Simulation summary

1. hexagonal YGa2(10-11) on hexagonal silicon nitride (10-10): r²SCAN+rVV10 with HSE06 band edges (remark: this method failed a lab check: a barrier's change between two metals on one substrate) n-type Schottky barrier 3.06 eV, p-type Schottky barrier 2.73 eV
2. monoclinic tantalum triselenide (10-2)/tetragonal zinc tin phosphide (110) interface: r²SCAN+rVV10 (remark: this method failed a lab check: work of separation) work of interfacial separation 0.20 J m-2
3. GaAs on Ge(110) with Zn incorporated on Ge sites at the interface, sheet concentration of 1.46×10¹⁴ atoms/cm²: r2SCAN meta-GGA site energy w.r.t. the main interface site (substitutional, bulk-like Ge) 0.16 eV, E(Ge site, 4th atomic layer of Ge) − E(main interface site) 0.16 eV, E_rel (substitutional, Ge atomic layer 2, main interface site = 0) 0.15 eV, ΔE vs. main interface site (Ge site, atomic layer 1 of Ge) 0.00 eV
4. Pm-3m Ti3AlN(110) on I-42d ZnSnAs2(110): r²SCAN+rVV10 smallest cross-interface atomic separation 2.60 Å, interface dipole Δ -1.44 eV
5. P63/mmc Pm(0001) on P63/mmc InSe(0001): r²SCAN+rVV10 with HSE06 band edges (remark: this method failed a lab check: a barrier's change between two metals on one substrate; 4f levels left out) n-type Schottky barrier 0.54 eV, p-type Schottky barrier 0.58 eV
6. chalcopyrite zinc tin antimonide (110)/cubic indium arsenide (110) heterojunction: r²SCAN+rVV10 with dielectric-dependent hybrid r²SCAN band edges (remark: not checked against measurements) valence band offset of ZnSnSb2 with respect to InAs 0.61 eV, conduction band offset of ZnSnSb2 with respect to InAs 0.64 eV
7. indium antimonide/magnesium telluride heterostructure, pseudomorphic on InSb(110): HSE06 with spin–orbit coupling (remark: this method failed a lab check: barrier for electrons) conduction band offset of MgTe with respect to InSb 1.314 eV
8. L21 Co2FeAl(110) on monoclinic neodymium diselenide (100): r²SCAN+rVV10 with HSE06 band edges (remark: this method failed a lab check: a barrier's change between two metals on one substrate; 4f levels left out) n-type Schottky barrier -0.24 eV, p-type Schottky barrier 0.68 eV